Calculated properties

DFT (r2SCAN) predicts that an O atom (bonded to 2 Ga and 1 Zn; 2.92 Å from the defect) at an O vacancy (charge 0; the missing O was bonded to 2 In and 1 Ga; nearest metals In at 2.4 Å, In at 2.5 Å, Ga at 3.1 Å, Ga at 3.4 Å and In at 3.5 Å) in amorphous InGaZnO4 with a low mass density of 5.24 g cm⁻³ (remark: such values missed their lab check; a learned potential made the glass) has a ¹⁷O quadrupolar coupling constant C_Q of 4.46 MHz and a quadrupolar asymmetry parameter ηQ of 0.45.